{"formula": "cation-codoped polar orthorhombic Hf0.5Zr0.5O2 containing Y (12.5% of cation sites) and Ta (12.5% of cation sites)", "case": "zero external stress, random alloy modelled by one Hf12Zr12Y4Ta4O64 SQS", "xc": "DFT-PBEsol", "remark": "not checked against measurements", "Hill bulk modulus, BH [GPa]": 201, "arithmetic mean of the Voigt and Reuss shear moduli [GPa]": 102}
{"formula": "monoclinic HfO2 (P21/c) alloyed with La and Ta at 6.25% and 6.25% of the metal sites, respectively", "case": "zero external stress, random alloy modelled by one Hf28La2Ta2O64 SQS", "xc": "r2SCAN+rVV10", "remark": "not checked against measurements", "Hill bulk modulus, BH [GPa]": 162, "arithmetic mean of the Voigt and Reuss shear moduli [GPa]": 92}
{"formula": "polar orthorhombic (Pca21) ZrO2 with Sr on 9.38% of the cation sites and compensating vacancies on 4.69% of the O sites", "case": "zero external stress, random alloy modelled by one Zr29Sr3O61 SQS", "xc": "DFT-HSE06", "remark": "not checked against measurements; the polar phase is strongly distorted", "Hill bulk modulus, BH [GPa]": 180, "arithmetic mean of the Voigt and Reuss shear moduli [GPa]": 78}
{"formula": "Ge-alloyed polar Pca2₁ ZrO2 with Ge on 9.38% of cation sites", "case": "zero external stress, random alloy modelled by one Zr29Ge3O64 SQS", "xc": "DFT (LDA)", "remark": "not checked against measurements; uncertain, as one strain is very soft", "Hill bulk modulus, BH [GPa]": 212, "arithmetic mean of the Voigt and Reuss shear moduli [GPa]": 87}
{"formula": "P42/nmc-phase ZrO2 whose cation sites are 18.8% Y and whose O sites are 4.69% vacant, the vacancies compensating the dopant", "case": "zero external stress, random alloy modelled by one Zr26Y6O61 SQS", "xc": "r2SCAN+rVV10", "remark": "not checked against measurements; nearer to cubic than to tetragonal", "Hill bulk modulus, BH [GPa]": 189, "arithmetic mean of the Voigt and Reuss shear moduli [GPa]": 70}
{"formula": "polar orthorhombic (Pca21) HfO2 with Ba on 6.25% of the cation sites and compensating vacancies on 3.12% of the O sites", "case": "zero external stress, random alloy modelled by one Hf30Ba2O62 SQS", "xc": "DFT (LDA)", "remark": "not checked against measurements", "Hill bulk modulus, BH [GPa]": 201, "arithmetic mean of the Voigt and Reuss shear moduli [GPa]": 103}
{"formula": "P21/c ZrO2 with 12.5% of the cations replaced by Dy, charge-balanced by O vacancies at 3.12% site concentration", "case": "zero external stress, random alloy modelled by one Zr28Dy4O62 SQS", "xc": "r2SCAN+rVV10", "remark": "not checked against measurements", "Hill bulk modulus, BH [GPa]": 179, "arithmetic mean of the Voigt and Reuss shear moduli [GPa]": 84}
{"formula": "monoclinic (P21/c) Hf0.5Zr0.5O2 with Al on 6.25% of the cation sites and compensating vacancies on 1.56% of the O sites", "case": "stress-free, one quasi-random Hf15Zr15Al2O63 cell", "xc": "r2SCAN+rVV10", "remark": "not checked against measurements", "Hill bulk modulus, BH [GPa]": 189, "arithmetic mean of the Voigt and Reuss shear moduli [GPa]": 90}
{"formula": "polar orthorhombic (Pca21) HfO2 with Al on 12.5% of the cation sites and compensating vacancies on 3.12% of the O sites", "case": "zero external stress, random alloy modelled by one Hf28Al4O62 SQS", "xc": "DFT-r2SCAN", "remark": "not checked against measurements; a more distorted form of the stress-free polar phase is lower; uncertain, as one strain is very soft", "Hill bulk modulus, BH [GPa]": 162, "arithmetic mean of the Voigt and Reuss shear moduli [GPa]": 75}
{"formula": "polar o-phase of ZrO2 (Pca2_1) with Si substituting 6.25% of the cations and 1.56% of the O sites left vacant without charge compensation", "case": "zero external stress, random alloy modelled by one Zr30Si2O63 SQS", "xc": "DFT-HSE06", "remark": "not checked against measurements", "Hill bulk modulus, BH [GPa]": 182, "arithmetic mean of the Voigt and Reuss shear moduli [GPa]": 83}
{"formula": "monoclinic HfO2 (P21/c) alloyed with La and Mo at 6.25% and 3.12% of the metal sites, respectively", "case": "zero external stress, random alloy modelled by one Hf29La2MoO64 SQS", "xc": "r2SCAN+rVV10", "remark": "not checked against measurements", "Hill bulk modulus, BH [GPa]": 159, "arithmetic mean of the Voigt and Reuss shear moduli [GPa]": 90}
{"formula": "polar orthorhombic (Pca21) ZrO2 with Co on 6.25% of the cation sites and compensating vacancies on 3.12% of the O sites", "case": "zero external stress, random alloy modelled by one Zr30Co2O62 SQS", "xc": "DFT-PBEsol", "remark": "not checked against measurements", "Hill bulk modulus, BH [GPa]": 188, "arithmetic mean of the Voigt and Reuss shear moduli [GPa]": 88}
{"formula": "gadolinium- and cerium-doped Pca2_1 Hf0.5Zr0.5O2 with the two dopants on 6.25% and 3.12% of the cation sites respectively and 1.56% of the O sites vacant for charge compensation", "case": "zero external stress, random alloy modelled by one Zr15Hf14Gd2CeO63 SQS", "xc": "DFT-HSE06", "remark": "not checked against measurements", "Hill bulk modulus, BH [GPa]": 205, "arithmetic mean of the Voigt and Reuss shear moduli [GPa]": 100}
{"formula": "P21/c ZrO2 with 6.25% of the cations replaced by Nd, charge-balanced by O vacancies at 1.56% site concentration", "case": "zero external stress, random alloy modelled by one Zr30Nd2O63 SQS", "xc": "r2SCAN+rVV10", "remark": "not checked against measurements", "Hill bulk modulus, BH [GPa]": 154, "arithmetic mean of the Voigt and Reuss shear moduli [GPa]": 87}
{"formula": "polar orthorhombic (Pca21) Hf0.5Zr0.5O2 with Al on 3.12% of the cation sites and Ta on 3.12% of the cation sites", "case": "stress-free, one quasi-random Hf15Zr15AlTaO64 cell", "xc": "DFT-HSE06", "remark": "not checked against measurements", "Hill bulk modulus, BH [GPa]": 202, "arithmetic mean of the Voigt and Reuss shear moduli [GPa]": 108}
{"formula": "polar orthorhombic (Pca21) ZrO2 with Lu on 6.25% of the cation sites and compensating vacancies on 1.56% of the O sites", "case": "stress-free, one quasi-random Zr30Lu2O63 cell", "xc": "DFT (LDA)", "remark": "not checked against measurements", "Hill bulk modulus, BH [GPa]": 222, "arithmetic mean of the Voigt and Reuss shear moduli [GPa]": 102}
{"formula": "monoclinic (P21/c) ZrO2 with Y on 12.5% of the cation sites and compensating vacancies on 3.12% of the O sites, with the dopants clustered on neighbouring sites", "case": "variable-cell relaxation to zero stress, Zr28Y4O62 supercell", "xc": "r2SCAN+rVV10", "remark": "not checked against measurements", "Hill bulk modulus, BH [GPa]": 189, "arithmetic mean of the Voigt and Reuss shear moduli [GPa]": 83}
{"formula": "polar orthorhombic (Pca21) ZrO2 with Si on 6.25% of the cation sites, with the dopants filling adjacent cation planes in turn, normal to the polar phase's c axis", "case": "stress-free, Zr30Si2O64 cell", "xc": "DFT-r2SCAN", "remark": "not checked against measurements", "Hill bulk modulus, BH [GPa]": 173, "arithmetic mean of the Voigt and Reuss shear moduli [GPa]": 81}
{"formula": "Te-alloyed polar Pca2₁ Hf0.5Zr0.5O2 with Te on 6.25% of cation sites", "case": "zero external stress, random alloy modelled by one Hf15Zr15Te2O64 SQS", "xc": "DFT-r2SCAN", "remark": "not checked against measurements", "Hill bulk modulus, BH [GPa]": 203, "arithmetic mean of the Voigt and Reuss shear moduli [GPa]": 107}
{"formula": "monoclinic (P21/c) HfO2 with Cd on 6.25% of the cation sites and compensating vacancies on 3.12% of the O sites", "case": "stress-free, one quasi-random Hf30Cd2O62 cell", "xc": "r2SCAN+rVV10", "remark": "not checked against measurements", "Hill bulk modulus, BH [GPa]": 207, "arithmetic mean of the Voigt and Reuss shear moduli [GPa]": 94}
{"formula": "HfO2 (polar orthorhombic, Pca2_1) with Y on 6.25% of cation sites and O-site vacancies of which 1.56% of O sites are compensating and 1.56% uncompensated", "case": "zero external stress, random alloy modelled by one Hf30Y2O62 SQS", "xc": "r2SCAN+rVV10", "remark": "not checked against measurements", "Hill bulk modulus, BH [GPa]": 217, "arithmetic mean of the Voigt and Reuss shear moduli [GPa]": 108}
{"formula": "polar orthorhombic (Pca21) Hf0.5Zr0.5O2 with Gd on 6.25% of the cation sites and F on 3.12% of the anion sites", "case": "stress-free, one quasi-random Hf15Zr15Gd2O62F2 cell", "xc": "r2SCAN+rVV10", "remark": "not checked against measurements", "Hill bulk modulus, BH [GPa]": 213, "arithmetic mean of the Voigt and Reuss shear moduli [GPa]": 108}
{"formula": "Te-alloyed polar Pca2₁ HfO2 with Te on 3.12% of cation sites", "case": "zero external stress, random alloy modelled by one Hf31TeO64 SQS", "xc": "DFT-HSE06", "remark": "not checked against measurements", "Hill bulk modulus, BH [GPa]": 215, "arithmetic mean of the Voigt and Reuss shear moduli [GPa]": 116}
{"formula": "cation-codoped polar orthorhombic HfO2 containing Al (12.5% of cation sites) and Nb (12.5% of cation sites)", "case": "zero external stress, random alloy modelled by one Hf24Al4Nb4O64 SQS", "xc": "r2SCAN+rVV10", "remark": "not checked against measurements; uncertain, as one strain is very soft", "Hill bulk modulus, BH [GPa]": 141, "arithmetic mean of the Voigt and Reuss shear moduli [GPa]": 82}
{"formula": "lanthanum- and gadolinium-doped Pca2_1 HfO2 with the two dopants on 6.25% and 6.25% of the cation sites respectively and 3.12% of the O sites vacant for charge compensation", "case": "zero external stress, random alloy modelled by one Hf28La2Gd2O62 SQS", "xc": "r2SCAN+rVV10", "remark": "not checked against measurements", "Hill bulk modulus, BH [GPa]": 216, "arithmetic mean of the Voigt and Reuss shear moduli [GPa]": 90}
{"formula": "polar o-phase of HfO2 (Pca2₁)", "case": "no applied stress or strain", "xc": "r2SCAN+rVV10", "remark": "not checked against measurements", "Hill bulk modulus, BH [GPa]": 230, "arithmetic mean of the Voigt and Reuss shear moduli [GPa]": 122}
{"formula": "La:HfO2 (polar Pca2_1, 12.5% cation substitution, dopants clustered on adjacent sites, compensating vacancies on 3.12% of O sites)", "case": "variable-cell relaxation to zero stress, Hf28La4O62 supercell", "xc": "DFT-PBEsol", "remark": "not checked against measurements; the polar phase is strongly distorted; uncertain, as one strain is very soft", "Hill bulk modulus, BH [GPa]": 204, "arithmetic mean of the Voigt and Reuss shear moduli [GPa]": 82}
{"formula": "Ga- and F-doped o-ZrO2 (Pca2₁), Ga on 6.25% of cation sites and F on 3.12% of anion sites", "case": "zero external stress, random alloy modelled by one Zr30Ga2O62F2 SQS", "xc": "r2SCAN+rVV10", "remark": "not checked against measurements", "Hill bulk modulus, BH [GPa]": 196, "arithmetic mean of the Voigt and Reuss shear moduli [GPa]": 98}
{"formula": "polar orthorhombic (Pca21) ZrO2 with Sc on 12.5% of the cation sites and F on 6.25% of the anion sites", "case": "stress-free, one quasi-random Zr28Sc4O60F4 cell", "xc": "DFT-PBEsol", "remark": "not checked against measurements", "Hill bulk modulus, BH [GPa]": 199, "arithmetic mean of the Voigt and Reuss shear moduli [GPa]": 98}
{"formula": "monoclinic (P21/c) ZrO2 with Sr on 6.25% of the cation sites and compensating vacancies on 3.12% of the O sites", "case": "stress-free, one quasi-random Zr30Sr2O62 cell", "xc": "r2SCAN+rVV10", "remark": "not checked against measurements", "Hill bulk modulus, BH [GPa]": 178, "arithmetic mean of the Voigt and Reuss shear moduli [GPa]": 70}
{"formula": "polar orthorhombic (Pca21) ZrO2 with Be on 6.25% of the cation sites and compensating vacancies on 3.12% of the O sites", "case": "zero external stress, random alloy modelled by one Zr30Be2O62 SQS", "xc": "DFT (LDA)", "remark": "not checked against measurements", "Hill bulk modulus, BH [GPa]": 202, "arithmetic mean of the Voigt and Reuss shear moduli [GPa]": 93}
{"formula": "P42/nmc-phase HfO2 whose cation sites are 3.12% Ca and whose O sites are 1.56% vacant, the vacancies compensating the dopant", "case": "zero external stress, random alloy modelled by one Hf31CaO63 SQS", "xc": "r2SCAN+rVV10", "remark": "not checked against measurements", "Hill bulk modulus, BH [GPa]": 188, "arithmetic mean of the Voigt and Reuss shear moduli [GPa]": 58}